{"formula": "Ag₂MnNiO₄", "sg": "#15", "xc": "PBE+U", "lattice constant a [Å]": 8.983, "cell length b [Å]": 8.767, "c-axis length [Å]": 6.397, "∠(a, c) of the conventional cell [deg]": 132.1}
{"formula": "In4P3N", "sg": "P-43m", "case": "+1.6% biaxial strain in the (001) plane", "xc": "GFN1-xTB (tight binding)", "volume [Å³ per atom]": 25}